First-principles data

Calculations on NOF3 (trifluoroamine oxide) [P-3m1] with the Bethe-Salpeter equation for an X-ray absorption spectrum (on r2SCAN's bands) yield a cross-section at the first peak of the F K edge by the Bethe-Salpeter equation of 4.559 Mb. With the Bethe-Salpeter equation for an X-ray absorption spectrum (on r2SCAN's bands), we obtain for NSF3 [P6_3mc] a cross-section at the first peak of the F K edge by the Bethe-Salpeter equation of 3.074 Mb.